Simulation summary

crystal	symmetry	system	method	remark	result
SnVSe2S2	P3m1	superlattice period 2 + 2	GGA-PBE	doubtful: it includes the strain energy of another functional's geometry	formation energy per atom -0.46 eV/atom
Hf2SrBaO6	Fm-3m	-	SevenNet-0 (machine-learned potential)	-	atomic volume 14.5 Å^3/atom
MnFe3Ni3Co	Amm2	1 + 1 superlattice	GGA-PBEsol	-	atomic volume 11.2 Å^3/atom
ZnHgSiSe2S2	C2	superlattice period 1 + 1	GGA-PBEsol	-	atomic volume 22.8 Å^3/atom
CrMnN2F2	Cmm2	superlattice period 2 + 2	PBEsol+U	-	near-Fermi-level density of states (DOS, window half-width ≈ 0.4 eV) 0.184 states/eV per atom; electron spin polarization in an energy window around EF 99.97 %; largest on-site spin moment 3.955 μB
Ta2AgKO6	P4/mmm	superlattice period 2 + 2	GGA-PBE	-	atomic volume 12.9 Å^3/atom
SnPbZrRuO6	R3m	1 + 1 superlattice	LDA	-	net spin moment 0.20 Bohr magnetons per atom
Pb2CSi	R3m	-	r²SCAN	doubtful: it includes the strain energy of another functional's geometry	formation energy per atom 1.08 eV/atom
Nb2AsP	Imm2	-	RPBE	-	atomic volume 17.3 Å^3/atom
Hf2CN	P4/mmm	superlattice period 1 + 1	r²SCAN	-	near-Fermi-level density of states (DOS, window half-width ≈ 0.4 eV) 0.212 states/eV per atom
WSSe	-	free-standing 2D crystal, bilayer, 0° twist, S atop W	PBE+D3(BJ)	-	calculated band gap 1.06 eV
SrCaCo2O4	P4/mmm	2 + 2 superlattice	GGA-PBE	-	ρ_calc 5.128 g/cm^3; avg. NN distance rNN 2.075 Å; length of lattice vector a 3.833 Å; c-axis lattice parameter 13.65 Å; average bond length from Ca to its 8 closest atoms 2.499 Å; average bond length from Sr to its 8 closest atoms 2.635 Å
In2GaAlAs4	P-4m2	-	r²SCAN	-	atomic volume 25.5 Å^3/atom
CaAlIn	Imma	1 + 1 superlattice	PET-OMat-S (machine-learned potential)	-	formation energy per atom -0.33 eV/atom
HfSSe	-	free-standing 2D crystal, bilayer, 0° twist, S atop Hf	rSCAN	doubtful	ionisation energy 6.11 eV
Sn2SeS3	C2	-	LDA	doubtful	hole effective mass mh* harmonically averaged over directions 1.744 m_e
SnGeSe4	P-3m1	superlattice period 1 + 1	PBE+D3(BJ)	-	formation energy per atom -0.24 eV/atom
half-Heusler PtTiGe	F-43m	-	LDA	-	ε∞ (isotropic average) 19.20; polarization-averaged long-wavelength refractive index 4.382; signed birefringence (nε − nω) 0.000
GaInSeTe	-	free-standing 2D crystal, bilayer, 0° twist, Se atop Te	r²SCAN+rVV10	doubtful	EA 3.56 eV
Ga2In2P2SbAs	Pmm2	superlattice period 3 + 3	GGA-PBE	-	atomic volume 26.6 Å^3/atom
titanium disulfide (TiS2)	-	free-standing 2D crystal, bilayer, 0° twist, S atop S	PBE+D3(BJ)	-	length of lattice vector a 3.363 Å; avg. NN distance rNN 2.411 Å; thickness between the outermost atoms 9.003 Å; interlayer separation d (center to center) 6.135 Å
Mo2ZrHfN4	P-6m2	superlattice period 1 + 1	GGA-PBE	-	formation energy per atom -0.91 eV/atom
In2AgNaSe4	I-4	superlattice period 1 + 1	GGA-PBEsol	-	formation energy per atom -0.56 eV/atom
SbAsS2I2	Pmc21	superlattice period 2 + 2	r²SCAN+D3(BJ)	-	formation energy per atom -0.42 eV/atom
Sn2GeSiO8	I-4	-	GGA-PBEsol	-	atomic volume 10.1 Å^3/atom
Sn2Si3Ge3	Pm	superlattice period 1 + 1	GGA-PBE	-	ρ_calc 4.447 g/cm^3; avg. NN distance rNN 2.466 Å; length of lattice vector a 6.822 Å; b-axis lattice constant 4.124 Å; c-axis lattice parameter 7.163 Å; lattice angle β of the conventional cell 90.10 deg
Al4P2AsSb	Cm	-	PET-OMAD-S (machine-learned potential)	-	isotropic shear modulus μ (Hill approximation) 34.07 GPa; Young's modulus (Voigt–Reuss–Hill average) 87.74 GPa; frequency of the highest optical mode at Γ in the computed cell 412.4 cm⁻¹
Zn4S2TeSe	P-4m2	1 + 1 superlattice	GLLB-SC	-	calculated band gap 1.81 eV
NiIrRu2	I4/mmm	-	MACE-MPA-0 (machine-learned potential)	-	K0 314 GPa
zinc indium sulfide (ZnIn2S4)	-	free-standing 2D crystal, bilayer, 0° twist, S atop S	PBE+D3(BJ)	-	calculated band gap 0.00 eV
CrMoNi6	P21/m	2 + 2 superlattice	MACE-MPA-0 (machine-learned potential)	not the ground state	formation energy per atom -0.05 eV/atom
SnSi3	Pmn21	-	GGA-PBE	-	ρ_calc 3.537 g/cm^3; avg. NN distance rNN 2.418 Å; length of lattice vector a 4.039 Å; b-axis lattice constant 6.711 Å; c-axis lattice parameter 7.030 Å; average bond length from Si to its 4 closest atoms 2.459 Å